Computed values

| compound | case | theory | remark | result |
|---|---|---|---|---|
| Mg in place of Ga at the 180° domain wall on (10-10) in wurtzite GaN | the zigzag inversion boundary IDB*, charge -1, one defect per 197 Å² of wall | PBEsol on r2SCAN+rVV10 geometries | not checked against measurements; uncorrected for its images' field, which can attract the wall | defect–wall interaction energy, with attraction counted as positive 0.090 eV; absolute domain-to-domain energy difference of the defect 0.001 eV |
| amorphous Al$_2$O$_3$ with 7.2×10¹⁴ OH/cm² | reaction O-H* + AlMe2(OiPr) → O-AlMe2* + iPrOH (AlMe2(OiPr) = isopropoxodimethylaluminium), 10 Pa gas pressure, 1.11 nm² cell | transition-state theory on rev-vdW-DF2//r2SCAN+rVV10 | this method missed its lab check on sticking probabilities; an unconfirmed saddle; one patch of a glass that a learned potential made; the slab has a lower form; with estimated vibrations | log10 of the reaction probability at 250 °C 0.0 |
| amorphous In-Ga-Zn oxide (In:Ga:Zn = 3:1:2) | O atom (bonded to 1 In, 1 Ga and 2 Zn; 3.65 Å from the defect) at interstitial H (charge -1; as a hydroxyl; nearest metals Zn at 2.4 Å, Zn at 2.4 Å, In at 2.6 Å, In at 2.7 Å and In at 2.9 Å) | LAK on r2SCAN geometries | such values missed their lab check; a learned potential made the glass; the structure isn't a minimum in HSE06; it may ionize in a larger cell; metals trap two of the electrons, and in HSE06 such forms are almost never as stable as charge +1; includes a lasting rearrangement of the glass | ¹⁷O QCC (C_Q) 3.01 MHz |
| amorphous mixed oxide of indium, gallium and zinc in the atomic proportions 5:1:6 | H atom (neighbours In at 1.87 Å (which has 5 O), In at 2.09 Å (5 O); nearest O at 2.67 and 2.72 Å) at an O vacancy holding two H (charge +2; as one H on metal and a hydroxyl; the missing O was bonded to 3 In; nearest metals In at 2.0 Å, In at 2.3 Å, In at 2.6 Å, In at 2.9 Å and In at 3.3 Å) | LAK on r2SCAN geometries | such values missed their lab check, which had only other elements; a learned potential made the glass | electric quadrupole coupling constant C_Q of the ²H nucleus 0.055 MHz; EFG asymmetry parameter η 0.15 |
| slab of Si(100)-(2×1) with each dimer atom capped by one H and 6.8 caps per nm² subsequently exchanged for Br | recoil ejection of Br from the surface, Br knocked outward at 0° to the surface normal, no atom higher, 1 Br-Si bond to the substrate, 1.18 nm² supercell at 0 K | r2SCAN molecular dynamics | not checked against measurements | outward kinetic energy of escaped bromine (estimated, 4.862 eV recoil) 0.15 eV; outward kinetic energy of escaped bromine (estimated, 5.236 eV recoil) 0.68 eV |
| Zr(NEtMe)4 adsorbed on amorphous Si3N4 with 4.3 NH2 and 4.3 NH per nm² | molecular adsorption, coverage 0.43 nm⁻² | ωB97M-V//r2SCAN+rVV10 | not checked against measurements; one small patch, and a learned potential made the glass; the surface is metastable, as it has a lower form; a bond of the surface opens | E$_{ad}$ (negative values indicate attraction to the surface) -1.78 eV |
| clean Ge(001)-(2×1) with a top layer of Si | reaction Si2H6(g) → SiH3* + SiH3* (dissociative adsorption; the two halves go to the two atoms of one dimer) at whichever two nearby dimer atoms give the lowest path (bare Si and bare Si), periodic surface cell, 2.56 nm² | transition-state theory on HSE06-D3(BJ)//r2SCAN+rVV10 | r2SCAN+rVV10 missed its lab check on barriers; a lower path may exist | log10 r (r in s⁻¹ per free site), from the gas phase at 1 Torr and 300 °C 2.0; log10 r (r in s⁻¹ per free site), from the gas phase at 1 Torr and 400 °C 2.0; log10 r (r in s⁻¹ per free site), from the gas phase at 1 Torr and 500 °C 2.0; log10(k/s⁻¹) from the adsorbed state at 300 °C 6.1; log10(k/s⁻¹) from the adsorbed state at 400 °C 7.0; log10(k/s⁻¹) from the adsorbed state at 500 °C 7.7 |
| a-InGaZnO$_4$ (cooling rate 3 K/ps) | H atom (neighbours Zn at 1.74 Å (which has 4 O), In at 2.45 Å (5 O); nearest O at 2.28 and 2.50 Å) with the most spin in its sphere at interstitial H (charge 0; as H on metal; nearest metals Zn at 1.7 Å, In at 2.4 Å, Ga at 2.5 Å, Ga at 2.6 Å and In at 3.0 Å) | HSE06 on r2SCAN geometries | a learned potential made the glass; this form is never the stable one in HSE06 | integrated s spin density within the atom's PAW sphere 0.269 electrons |
| the reaction Al(Me-amd)Cl2* → AlCl2* + Me-amd* on Al/Co-terminated CoAl(110) | Me-amd: N,N'-dimethylacetamidinate | RPBE//rev-vdW-DF2 | the top lies below the separated reactants or products | E$_{TS}$ − E$_{IS}$, with the adsorbed reactant as initial state -0.02 eV; transition-state energy referenced to the vapour-phase reactant 0.00 eV |
| short-circuited Ir(111)/wurtzite Zn$_{0.67}$Mg$_{0.33}$O(0001)/Ir(111) capacitor | 8 cation planes thick, ordered alloy with zigzag chains of the rarer cation, fcc Ir strained to fit the film, abrupt single-domain model, at the interface that the polarization points toward | r2SCAN+rVV10 | not checked against measurements | Mg(film)–Ir(electrode) contacts per unit interface area 3.7 per nm²; min. contact length (film Mg to electrode Ir) 2.70 Å; average Mg(film)–Ir(electrode) bond length 2.70 Å; Zn(film)–Ir(electrode) contacts per unit interface area 22.0 per nm²; min. contact length (film Zn to electrode Ir) 2.79 Å; average Zn(film)–Ir(electrode) bond length 2.82 Å |
| gaseous BH2(NHtBu) | name: (tert-butylamino)borane | B2GP-PLYP-D3(BJ)//ωB97X-D3(BJ) | - | IP_vert 9.88 eV |
| substitutional Co on the W site with an adjacent H adatom in freestanding single-layer 2H-WS$_2$ | - | HSE | not checked against measurements | binding energy of the complex for neutral pair from neutral constituents (energy released on pairing) 2.05 eV |